Formula	Case	Method	Remark	Stable charge state for EF from EV to EC in GaAs [e]
a regular As-As bond with added F near the interface of Al2O3 on As-terminated GaAs(001)	1.0 Å into the GaAs from interface 1, the upper As-terminated (001) face of GaAs against Al2O3	r²SCAN	one site in one model; shallow levels aren't counted; the passivant doesn't stay bonded at the defect; the defect moves or rebonds away from this site; includes a wider rearrangement of the stack	-1